Calculated properties

With GGA-PBEsol, we obtain for Sb_4 cluster on the bare (0001) surface of θ-TaN with Ta as the outermost layer (minimum-energy configuration found, non-reacted with the surface) (remark: the same calculation in r2SCAN+rVV10 missed its lab check; a much lower form may have been missed; a larger cell may hold a lower, longer shape; the heaped form may be barely stable, or a saddle) a binding energy per atom against isolated adatoms (positive if bound) of -0.11 eV, an energy to detach one atom as an isolated adatom of -0.09 eV, a binding energy per atom against free atoms (positive if bound) of 5.19 eV and an energy to split into adsorbed clusters of 2 and 2 atoms of 0.32 eV. Calculations on the aluminum recoil atom in aluminum nitride AlN (P6₃mc, no. 186) (wurtzite, knock-on atom bonded to 4 N, 192-atom cell, 0 K, recoil along [-0.52 1 -0.48 0.13] (41° from a bond direction), path passing 0.4 Å from the Al atom 3.1 Å ahead, one 61.6 eV trajectory) with r²SCAN molecular dynamics yield a number of vacant Al sites left of 1, a number of vacant N sites left of 0.00, a number of atoms left out of place (interstitial, shifted or on another element's site) of 2, a number of atoms that took a like atom's site of 0.00 and a final distance of the struck atom from its site of 3.8 Å. Calculations on the band of the bend of OH bonded to Hf and Si (one mode per cell) at the reacting site after the step Ga-O-H* + HfCl4 → Ga-O-HfCl3* + HCl (earlier: GaMe3 binds at O-H and loses Me as CH4, then H2O replaces the grafted group's Me with OH, releasing CH4 (twice)) on (101) surface of α-cristobalite SiO₂ with 4.9 Q³ silanols/nm² (A_cell = 1.6 nm²) with GGA-PBEsol (remark: not checked against measurements; another conformer than in r2SCAN+rVV10; the product may have lower forms) yield an infrared intensity (per cell, field normal to the surface) of 160 km/mol. Calculations on a free-standing wire, 1.94 nm across and running along [110], of cobalt silicide CoSi₂ (Fm3̄m, no. 225) (modeled as a periodic Co₃₀Si₅₉ cell of 89 atoms) with PBEsol on rescaled r²SCAN geometries yield a largest atomic magnetic moment of 0.00 μB. With r²SCAN, we obtain for a Ga atom (bonded to 3 O and 1 H; to 4 O without the defect; 1.75 Å from the defect) at an O vacancy holding two H (charge +2; as one H on metal and a hydroxyl; the missing O was bonded to 3 Ga; nearest metals Ga at 1.9 Å, Ga at 2.0 Å, Ga at 2.4 Å, In at 3.3 Å and Ga at 3.3 Å) in In-Ga-O in the amorphous phase (In:Ga at. ratio 1:1) (remark: such values missed their lab check; a learned potential made the glass) a quadrupole coupling C_Q of ⁷¹Ga of 26.7 MHz and a field-gradient asymmetry η of 0.40. Calculations on GB diffusion of B in fcc Ir, Σ9 (221)[11̄0] symmetric tilt boundary with r²SCAN (remark: this method missed its lab check) yield a migration barrier of the interstitial B (along [1-10]) of 0.31 eV and a migration barrier of the interstitial B (along [11-4]) of 3.35 eV. With r²SCAN molecular dynamics, we obtain for the recoil ejection of TiO from the surface of (100) surface of TiN, initially bare, where 1.4 N per nm² are each replaced by 2 O (12.45 eV recoil along the outward surface normal applied to TiO as a unit, bridging ligands included, 4 Ti-N and 4 O-Ti surface bonds, Ti 2.24 Å beneath the topmost atom, 0.71 nm² supercell, T = 0 K, single MD trajectory) a rise of the TiO (at 8.82 fs) of 0.53 Å, a rise of the TiO (at 18.4 fs) of 1.04 Å, a rise of the TiO (at 29.06 fs) of 1.53 Å, a rise of the TiO (at 42.02 fs) of 2.00 Å, a rise of the TiO (at 60.04 fs) of 2.53 Å and a rise of the TiO (at 82.49 fs) of 3.04 Å. With DD-PBE0 on HSE06 geometries, we obtain for Si on Zr's site next to a vacancy of O in monoclinic ZrO2 (P21/c) (charge +1, spin 1/2, on the O site with 3 Zr at a mean 2.09 Å, about C1 symmetry, nucleus: O with 1 Si at 1.68 Å and 2 Zr at 2.20 to 2.24 Å, 3.78 Å from the atom with the most spin) (remark: this charge is never the stable one) an isotropic ¹⁷O hyperfine coupling a of -5.17 MHz, an axial ¹⁷O hyperfine coupling b (A∥ = a + 2b) of -1.30 MHz, a quadrupole coupling eQVzz/h of ¹⁷O of -4.23 MHz and a net spin on the atom (in its Voronoi cell) of 0.018 electrons. Calculations on Co (P63/mmc) (in uniaxial strain normal to (10-10), lateral lattice held) with r²SCAN yield a true tensile stress (at 1.2% tensile strain) of 3.93 GPa, a true tensile stress (at 3% tensile strain) of 9.52 GPa, a true tensile stress (at 6% tensile strain) of 17.0 GPa, a true tensile stress (at 9% tensile strain) of 21.6 GPa and a true tensile stress (at 12% tensile strain) of 24.3 GPa. With DD-PBE0 on HSE06 geometries, we obtain for Zn on Si's site next to interstitial Na in diamond cubic Si (Fd-3m) (charge 0, spin 1/2, about Cs symmetry, nucleus: Na with 1 Zn at 2.50 Å and 9 Si at 2.54 to 2.83 Å, part of the defect, 2.77 Å from the atom with the most spin) (remark: probably depends on the cell's size; the isotropic part lacks core polarization) an isotropic ²³Na hyperfine coupling a of -1.74 MHz and an axial ²³Na hyperfine coupling b (A∥ = a + 2b) of 1.65 MHz. With RPBE//r²SCAN+rVV10, we obtain for the reaction O-H* + ZnEt2 → O-ZnEt* + C2H6 (first ligand exchange) on GaAs(110) with OH on every surface Ga and H on every surface As, one per atom (lateral cell area of 1.35 nm²) (remark: r2SCAN+rVV10 missed its lab check on barriers) an activation barrier (from the adsorbed state) of 0.88 eV, a transition-state energy (relative to the separated reactants) of 1.26 eV, a reverse barrier (from the adsorbed products) of 1.79 eV and an overall barrier (largest rise from any state to a later one, desorption included) of 1.26 eV. Calculations on the removal of one surface atom as SiI(g) on 4H-SiC(0001), with one H on each top Si atom, after replacing 1.0 H per nm² by I (0.98 nm² cell) with HSE06//r²SCAN+rVV10 (remark: not checked against measurements; an upper bound; on the hexagonally stacked one of this polytype's two terraces) yield a removal energy (at the easiest site found, with any ligands taken from the surface) of 9.14 eV. With r²SCAN, we obtain for oxygen vacancy with incorporated sulfur near the interface between amorphous Al₂O₃ and the amorphous InGaZnO₄ beneath it (depth in a-Al₂O₃ = 5.1 Å, relative to interface 1) (remark: one site in one model; a metastable level in HSE06; the glass itself may hold the carrier; the passivant doesn't stay bonded at the defect; the defect moves or rebonds away from this site; an unsure charge correction; the same calculation in HSE06 missed its lab check) a transition level above valence band of amorphous InGaZnO4 (+6/+5) of 1.24 eV. Calculations on a Ta–H defect pair (Ta_Hf–Hᵢ) in m-HfO₂ (charge -1, spin 1/2, about C1 symmetry, nucleus: O with 2 Hf at 2.02 to 2.12 Å and 1 Ta at 2.07 Å, 2.07 Å from the atom with the most spin) with r²SCAN on HSE06 geometries (remark: in a test radical the isotropic part was over 25% off the all-electron value) yield an isotropic ¹⁷O hyperfine coupling a of 0.91 MHz and an axial ¹⁷O hyperfine coupling b (A∥ = a + 2b) of -2.70 MHz. Calculations on gaseous SiH3Ph (name: phenylsilane) with G0W0@ωB97X-D3(BJ)//ωB97X-D3(BJ) yield a binding energy of occupied level 7 (counted from the highest, with levels of like energy grouped) of 13.7 eV, a binding energy of occupied level 8 (counted from the highest, with levels of like energy grouped) of 14.6 eV, a binding energy of occupied level 9 (counted from the highest, with levels of like energy grouped) of 15.4 eV, a binding energy of occupied level 10 (counted from the highest, with levels of like energy grouped) of 16.9 eV, a binding energy of occupied level 11 (counted from the highest, with levels of like energy grouped) of 18.1 eV and a binding energy of occupied level 12 (counted from the highest, with levels of like energy grouped) of 19.8 eV. Calculations on interstitial Co in amorphous Zn₂SiO₄ (in the 0 charge state, mean over the most stable site of each cell) with r²SCAN (remark: a learned potential made the glass; charge or spin leaves the guest in some cells) yield a Bader charge of Co of 1.18 e and a net spin moment of 3 μB. With r²SCAN ΔSCF on r²SCAN+rVV10 geometries, we obtain for a C atom (bonded to 3 H and N; one of 4 alike) of intact adsorbed SiMe2(NMe2)2 on bare (100) face of MgO (θ = 0.71 nm⁻²) (remark: its lab check passed, but had no case like this) a core-level C 1s binding energy (from the vacuum level of the adsorbate-free surface, calibrated to one measured line) of 290.67 eV. Calculations on an ordered monolayer of the phosphonic acid C12H24F3O3P (R-PO(OH)2 → RPO3H* + ½ H2, R = 12,12,12-trifluorododecyl) on bare Pt(111) (4.28 molecules per nm², 2 per cell) with r²SCAN+rVV10 on rev-vdW-DF2 geometries (remark: not checked against measurements) yield a reaction energy per molecule (from the uncoated surface and the gas, negative if favourable) of -2.00 eV and a work function of the uncoated surface of 5.84 eV. With r²SCAN, we obtain for Hf incorporated on the Al sublattice in sapphire (Al₂O₃) (net charge -1 e) a displacement of Hf from the lattice site of 0.25 Å. With TASK on r²SCAN geometries, we obtain for SiGe (F-43m) at a substitutional Zn doping level of 7.3×10²⁰ cm⁻³ (Ge-site dopant fraction x = 3.12%) (ordered alloy phase, periodic dopants in the neutral charge state, undoped r2SCAN lattice vectors, spin-orbit effects omitted) (remark: not checked against measurements) a shift of the valence band edge on doping (aligned at the host's cores) of 0.278 eV, a spectral weight kept by the valence band edge of 86 %, a share of the valence band edge on Zn of 6.9 %, a shift of the conduction band edge on doping (aligned at the host's cores) of 0.093 eV, a spectral weight kept by the conduction band edge of 98 % and a share of the conduction band edge on Zn of 0.8 %. Calculations on the formation of Ir(N(CH₃)₂)F₅ and Al(N(CH₃)₂)2F from IrF₆ and Al(N(CH₃)₂)3 via gas-phase ligand exchange with PW6B95-D3(BJ) on a saddle from the learned potential OrbMol-v2 (remark: not checked against measurements; DFT didn't confirm this saddle; strong spin-orbit coupling is left out) yield a transition-state electronic energy relative to the separated reactants (quartet path, step 1 of 2) of -319.5 kJ/mol and a transition-state electronic energy relative to the separated reactants (quartet path, step 2 of 2) of -309.4 kJ/mol. Calculations on the Mn–Mn solute pair (both atoms on Cu lattice sites) in Cu (Fm3̄m, no. 225) (108-site cell, d = 4.39 Å (sites 4.37 Å apart), 2 host neighbours in common, FM-aligned moments) with r²SCAN (remark: not checked against measurements) yield an energy of another magnetic state above this one (with antiparallel moments) of 0.029 eV. Calculations on HCOOH adsorbed on Ru(0001) precovered with 2.5 acac per nm² (1.59 nm² cell, acac: acetylacetonate) with RPBE//rev-vdW-DF2 (remark: the same calculation in rev-vdW-DF2 missed its lab check on clean surfaces) yield an adsorption energy (negative if bound) of 0.46 eV. With B3LYP-D4/C-PCM, we obtain for the second intermediate species formed when an aqueous H₂PO₄⁻ ion breaks the silicon–nitrogen bond of the SiCN model compound Si(CH₃)₂(NH₂)-NHSiH₃ (3 further explicit waters, etchant at 1 mol/L, associative path; at this point: adduct) a Si-N distance (bond to the leaving group) of 2.102 Å, a Si-O distance (new bond) of 1.670 Å and an angle between the new bond and the bond to the leaving group of 84 degrees.